Computed values

Sr2PbSnO6 (P21/c), (010) surface, 5.9 Å film by r2SCAN+rVV10 => surface energy 1.24 J/m2
cubic barium hexaboride (BaB6) (Pm-3m, cubic), (311) surface, 6.4 Å film by r2SCAN meta-GGA => surface energy 2.34 J/m2